r2SCAN gives the polar Pca2₁ phase of HfO₂ with 6.25 cat.% Sc and 3.12 cat.% W (zero stress, one Hf₂₉Sc₂WO₆₄ special quasirandom structure (SQS)) (remark: not checked against measurements) a lattice parameter a of 5.245 angstrom, a b-axis lattice parameter of 5.021 angstrom and a c lattice parameter of 5.055 angstrom. r²SCAN-D4//PBE0-D3(BJ) predicts that the gas-phase reaction Mo(NtBu)2H(StBu) → Mo(NtBu)2 + tBuSH (remark: not checked against measurements; the saddle lies below the separated products; the program warned about an electronic state; the products need a change of spin) has a H_TS − H_reactants at 298 K, single step of 203.5 kJ/mol. LAK on r²SCAN geometries gives an O atom (bonded to 2 In and 1 Ga; 3.87 Å from the defect) at interstitial H (charge -1; as H on metal; nearest metals In at 1.9 Å, In at 2.0 Å, Ga at 2.8 Å, Ga at 3.2 Å and In at 3.4 Å) in amorphous InGaO_x (In/Ga = 3/1) (remark: such values missed their lab check; a learned potential made the glass; usually not the lowest form at this charge) a ¹⁷O quadrupolar coupling constant C_Q of 4.77 MHz. DD-PBE0 on HSE06 geometries predicts that B replacing Al in AlN (charge +1, spin 1/2, about Cs symmetry, nucleus: Al with 4 N at 1.87 to 1.90 Å, 1.9 Å from the atom with the most spin) (remark: the isotropic part lacks core polarization) has an a_iso(²⁷Al) of -24.7 MHz and a ²⁷Al anisotropic hyperfine constant b (A∥ = a + 2b) of 1.38 MHz. LAK on r²SCAN geometries predicts that a Zn atom (bonded to 4 O; 2.51 Å from the defect) at interstitial H (charge -1; as a hydroxyl; nearest metals Zn at 2.5 Å, Zn at 2.6 Å, In at 2.7 Å, In at 2.9 Å and Zn at 2.9 Å) in amorphous In-Ga-Zn oxide (In:Ga:Zn = 2:1:3) (remark: such values missed their lab check; a learned potential made the glass; it may ionize in a larger cell; metals trap two of the electrons, and in HSE06 such forms are almost never as stable as charge +1) has a QCC C_Q for Zn-67 of 38.7 MHz. r²SCAN with HSE06 band edges predicts that Ir on Al's site in CuAu-ordered GaAlAs2 (P-4m2) (an ordered alloy, in the growth that favours it most, with chemical potentials relative to the elements of -1.11 eV for Ir and -0.96 eV for Al) (remark: a lower state may be missing; not checked against measurements) has a defect formation energy at the valence band maximum (q = +1) of 2.30 eV, a defect formation energy at the valence band maximum (q = 0) of 3.07 eV and a defect formation enthalpy with the Fermi energy at midgap of 3.07 eV. one-shot HSE06 on r²SCAN+rVV10 orbitals and geometries predicts that a free-standing (001) film of 6 cation layers cut from monoclinic (P21/c) HfO2 (with 2 × (O replaced by 2 F) on each face per 26 Å² cell) (remark: not checked against measurements; the k-mesh can miss a band edge) has an average bulk-based EA of the two surfaces of 4.47 eV. rev-vdW-DF2 predicts that Cu(111) with adsorbed CH₃C(CH)NC(CH₃)(O)NC(CH₂)CH₂ (remark: this method missed its lab check) has a formation energy (gas-phase reference states: CH₄, NH₃, H₂O, H₂) of 10.53 eV. r²SCAN+rVV10//rev-vdW-DF2 predicts that SiFN(CH₃)₂ on Co/Si-terminated CoSi(100) (remark: the same calculation in rev-vdW-DF2 missed its lab check; the slab's lower magnetic state isn't used) has an E_f vs. CH₄(g), NH₃(g), SiH₄(g), HF(g) and H₂(g) of -1.19 eV. ωB97X-D3(BJ) gives the post-reaction complex of the silylation Rh(CH₂CHCH₂)₃ + SiH₄ → Rh(CH₂CHCH₂)₂(SiH₃) + CH₃CHCH₂ in the gas phase (total electron spin 0) a r(H–C) for the bond made in the reaction of 1.10 angstrom and a H–C Mayer BO (bond made in the reaction) of 0.96. LDA predicts that ZrO₂ with the monoclinic P21/c structure, In acceptors on 6.25% of the cation sublattice, O-site vacancies (1.56%) providing charge compensation (epitaxially strained to the (001) plane of the polar phase at 0% biaxial strain, in its own lowest-energy orientation, single Zr₃₀In₂O₆₃ SQS) (remark: not checked against measurements) has a shortest pseudocubic lattice parameter of 5.025 angstrom, an intermediate pseudo-cubic cell parameter of 5.212 angstrom and a length of the longest pseudocubic cell edge of 5.250 angstrom. r²SCAN ΔSCF on HSE06 geometries predicts that a Si atom (bonded to 1 H at 1.50 Å and 3 Si at 2.35 to 2.37 Å; 0.9 Å into the Si from the interface) in a stack of Si3N4 on Si(111) (remark: atoms' shifts narrowly missed their lab check; one small model of the interface; the frozen core made Si's shifts 12% too large in test molecules) has a Si 2p binding energy shift relative to the average inside the Si layer of 0.17 eV. rev-vdW-DF2 gives NH₃(ads) → NH₂(ads) + H(ads) on Mo(110) at an O precoverage of 10.7 nm⁻² (cell cross-section 1.12 nm^2) (remark: this method missed its lab check on clean surfaces' barriers; the layer rearranges into a lower form than its reference; the layer has a lower arrangement that the search missed; the barrier may be too high, as the path starts above the reactants' lowest state) a transition-state energy relative to the separately adsorbed products of 1.50 eV. LAK on r²SCAN geometries gives an In atom (bonded to 6 O; 3.36 Å from the defect) at interstitial H (charge -1; as H on metal; nearest metals In at 1.8 Å, In at 2.1 Å, Zn at 2.3 Å, In at 3.2 Å and In at 3.3 Å) in amorphous 5:1:3 indium-gallium-zinc oxide (remark: such values missed their lab check, which had only other elements; a learned potential made the glass; usually not the lowest form at this charge; includes a lasting rearrangement of the glass) a ¹¹⁵In C_Q of 277 MHz. r2SCAN predicts that N-doped amorphous In-Ga-O (one N_O, In:Ga = 1:1) (at an O site with original In–O bond lengths of 2.05, 2.06 and 2.09 Å) (remark: a learned potential made the glass; not checked against measurements, and a related check on crystals missed; one site in one model) has an E(+/-) - E_VBM of 1.26 eV. harmonic transition-state theory on optB88-vdW//rev-vdW-DF2 gives C₂H₆(ads) → C₂H₅(ads) + H(ads) on Al-terminated θ-phase CuAl₂(001) (remark: the same calculation in rev-vdW-DF2 missed its lab check on barriers) a log10 k_fwd (s⁻¹) at 200 °C of -2.4, a log10 k_fwd (s⁻¹) at 300 °C of -0.1, a log10 k_fwd (s⁻¹) at 400 °C of 1.6, a common logarithm of the rate constant of the back reaction in s⁻¹ per site, at 300 °C and unit coverages of 1.9 and a log10 of the reactive sticking probability at 300 °C of -11.7. PBE0-D3(BJ)//ωB97X-D3(BJ) gives the gas-phase ion-pair formation e⁻ + AlH2(OiPr) → AlH(OiPr)⁺ + H⁻ + e⁻ (remark: not checked against measurements) a thermochemical threshold at 0 K of 9.57 eV. HSE06-D3(BJ)//r²SCAN+rVV10 with a ωB97M-V cluster correction gives the etch step (*O)3SiF + FNO(g) → (*O)2SiF2 + *ONO (FNO breaking the Si-O back bond) on low-cristobalite SiO₂(101) surface with 4.9 F per 100 Å² (supercell cross-section 1.63 nm²) (remark: r2SCAN+rVV10 missed its lab check on barriers; a lower path may exist) an E_a (from the adsorbed state) of 0.68 eV, an E(TS) − E(separated reactants) of 0.48 eV, an energy barrier for the reverse reaction of 0.05 eV and an overall barrier height (largest energy of any state relative to any preceding state) of 0.70 eV. r²SCAN+rVV10 gives Rh5 cluster adsorbed on clean TiN(100) (adsorbed without reacting with the surface) (remark: this method missed its lab check) an energy of the heaped or upright form less the flat-lying form of -0.85 eV. scalar-relativistic r²SCAN predicts that an isolated pair of neutral Ti and Ru atoms (lowest electronic state found, positive if the Ru end is positive) has a net electric dipole at a pair distance of 1.2 Å of -2.87 D, a net electric dipole at a pair distance of 1.3 Å of -2.14 D, a net electric dipole at a pair distance of 1.4 Å of -1.72 D, a net electric dipole at a pair distance of 1.5 Å of -1.50 D and a net electric dipole at a pair distance of 1.6 Å of -1.38 D. optB88-vdW//rev-vdW-DF2 predicts that the reaction SiHI3* → SiHI2* + I* on Si-terminated CoSi2(111) (remark: not checked against measurements) has a reaction energy relative to isolated adsorbed species, without coadsorbate interactions of -1.21 eV. LAK on r²SCAN geometries predicts that an In atom (bonded to 6 O; 3.87 Å from the defect) at interstitial H (charge -1; as H on metal; nearest metals In at 1.8 Å, Ga at 1.9 Å, Ga at 3.2 Å, In at 3.3 Å and Ga at 3.7 Å) in amorphous InGaO_x (In/Ga = 1/2) (remark: such values missed their lab check, which had only other elements; a learned potential made the glass; usually not the lowest form at this charge) has a ¹¹⁵In C_Q of 162 MHz. LDA gives wurtzite AlN with 8.33% Sc on the cation sublattice ((0001) thin film under +2% biaxial strain, one quasirandom Al₄₄Sc₄N₄₈ supercell) (remark: the same calculation in r2SCAN+rVV10 missed its lab check) an ion-clamped dielectric constant perpendicular to c of 4.73 and an ion-clamped dielectric constant parallel to c of 4.96. one-shot HSE06 on r²SCAN+rVV10 orbitals and geometries predicts that an isolated slab with 6 metal-atom layers built from bulk P21/c ZrO₂ in the (010) orientation (H₂O uptake: 2 per 27 Å² per face) (remark: the same calculation in r2SCAN+rVV10 missed its lab check) has a surface energy σ (mean of both faces, relative to the crystal and free H2O at 0 K) of -0.07 J/m^2 and an adsorption energy per H₂O relative to the bare film (negative if favorable) of -1.144 eV.